DFT results

formula	system	theory	remark	log10 of net reaction events per site per second at 150 °C, disregarding competing reactions	log10 of net reaction events per site per second at 250 °C, disregarding competing reactions	log10 of net reaction events per site per second at 350 °C, disregarding competing reactions
amorphous SiO₂ with 4.1 OH per 100 Å² of surface	reaction [C2H3O2]* + HfCp2Cl2 → Cl* + [C2H3O2]Hf(C5H5)2Cl (HfCp2Cl2 = dichlorobis(cyclopentadienyl)hafnium) at a full inhibitor layer of acetic acid (bound by AcOH + OH* → C2H3O2* + H2O; 3.4 per nm²), less one molecule per cell,, 1.45 nm² slab cell, gas phase at 10 Pa	transition-state theory on rev-vdW-DF2//r2SCAN+rVV10	not checked against measurements; one patch of a glass that a learned potential made; the slab has a lower form; with estimated vibrations	-20.0	-16.7	-14.4